compound & symmetry & theory & splitting between the top two valence bands at the VBM [eV] \\
\hline
potassium fluorogermanate & P$\bar{3}$m1, no. 164 & a calculation of effective masses (r2SCAN on HSE06's structure, without spin-orbit coupling) & 0.03 \\